Computed values

PBEsol on rescaled r2SCAN geometries predicts that the V_C–F complex in tetragonal Ti2CN (space group I4_1/amd, no. 141) (remark: not checked against measurements; the lowest interstitial has a host atom off its site, which may take a high barrier to reach; in the undisturbed crystal it would dissolve less, bind to vacancies much more strongly and perhaps move faster; the lone vacancy reconstructs, with one N atom moved from its own site to a site of C) has a log10 of the vacancy-to-host-atom ratio at which half of the fluorine is trapped at 100 °C of -59.8, a log10 of the vacancy-to-host-atom ratio at which half of the fluorine is trapped at 400 °C of -33.1 and a log10 of the vacancy-to-host-atom ratio at which half of the fluorine is trapped at 800 °C of -20.7.